Simulation summary

Formula & Symmetry & Case & Functional & Remark & Surface energy [J/m2] \\
\hline
Rb2RuCl4Br2 & I4/mmm & (100) surface, 14.2 Å film & LDA & doubtful: it includes the strain energy of another functional's geometry & 0.21 \\
CuZnOS & #156 & (11$\bar{2}$0) facet, t$_{film}$ = 10.0 Å & PBEsol & - & 0.56 \\